Calculated properties

beta-tin nitride | MACE-MPA-0 (machine-learned potential) | B$_0$: 128 GPa; vs measured: Sn3N4 (γ, spinel, Fd-3m): bulk modulus 149 GPa (equation of state)
NaSrIn$_3$P$_4$ (P-43m) | PBE+D4 | B$_0$: 47 GPa
ReSSe (P-6m2) | PBE+D3(BJ) | B$_0$: 38 GPa
B$_3$NPAs (P3m1) | PET-OMAD-S (machine-learned potential) | B$_0$: 177 GPa
normal spinel manganese gallate | PET-OMat-S (machine-learned potential) | B$_0$: 157 GPa
FeZnTe$_2$ (R3m) | SevenNet-0 (machine-learned potential) (remark: not the ground state) | B$_0$: 45 GPa
zinc metasilicate (R32) | rigid-ion Morse (force field) | B$_0$: 220 GPa; vs measured: ZnSiO3 (ilmenite): bulk modulus 216 GPa (K' assumed 4, static compression XRD)
wurtzite cadmium telluride | DFT-PBEsol | B$_0$: 42 GPa; vs measured: CdTe (phase not stated): bulk modulus 42.4 GPa (298 K, adiabatic, from measured elastic constants)
PbCaCu$_2$Se$_4$ (P4/mmm) | DFT-PBE | B$_0$: 46 GPa
SnSi$_5$ (P3m1) | GFN1-xTB (tight binding) | B$_0$: 76 GPa
titanium (Im-3m) | DFT (r2SCAN) | B$_0$: 101 GPa; vs measured: bulk modulus 89.6 GPa (β, adiabatic, just above the α-β transformation temperature)
Cs$_6$ZnSnSe$_6$ (Cm) | PET-OMat-S+D3(BJ) (machine-learned potential) | B$_0$: 15 GPa